Calculated properties

Crystal, Symmetry, System, Functional, Remark, Result, measured
TiN, Fm-3m, "(223) surface, unreconstructed, vicinal to Ti-ended (111), second lowest-energy edge termination in PBEsol at midway chemical potentials, whose least coordinated atom is Ti with 3 neighbours, with 0.33 more N atoms per period than the crystal and its terraces would have", r2SCAN+rVV10 on rescaled PBEsol geometries, "not checked against measurements; run without spin, though a magnetic state lies lower", E_vac − E_F 4.37 eV, TiN (Fm-3m): work function 3.74 eV (approximate value)
tungsten (W), Im-3m, "(433) face, off-cut from (211), not reconstructed", RPBE on rescaled PBEsol geometries, not checked against measurements, E_vac − E_F 3.97 eV, work function 4.2 eV ((433) face)
nickel (Ni), Fm-3m, "(11 -1 1)-oriented surface, off-cut from (100), not reconstructed", RPBE on rescaled PBEsol geometries, not checked against measurements, E_vac − E_F 4.63 eV, -
iridium oxide (IrO2), P42/mnm, "(110) face, tetragonal rutile structure, 15.9 Å slab cleaved where the atomic layers lie 0.74 Å apart, both surfaces ending in O atoms, optimized (1×1) geometry", DFT-r2SCAN, may be of another magnetic state, E_vac − E_F 6.03 eV, -
iridium (Ir), Fm-3m, "decohesion at a (111) layer of zirconium atoms substituting for iridium, 3.91 Zr atoms/nm² (1 per 4 primitive surface cells), charge-neutral supercell, cleaved between atomic layers 2.22 Å apart, Zr on the relaxed cleavage surface", DFT-r2SCAN, -, E_vac − E_F (of the face with Zr) 4.68 eV, -
"Ru-alloyed Al(111), with a top-layer Ru fraction of 0.25", -, -, RPBE, the added element's arrangement is assumed, E_vac − E_F 4.08 eV, -
MoSi2, I4/mmm, "cleavage through a sheet of B on Si sites in the (001) plane, C11b structure, 2.44 B per nm² or 1 per 4 primitive cells of the plane, neutral cell, cut between atomic planes 1.33 Å apart, with Si outermost on both sides, with B on the relaxed surface after cleaving", DFT-r2SCAN, -, E_vac − E_F (of the face with B) 4.73 eV, -
platinum (Pt), Fm-3m, "(5 -1 1)-oriented surface, off-cut from (100), not reconstructed", LDA on rescaled PBEsol geometries, not checked against measurements, E_vac − E_F 5.93 eV, -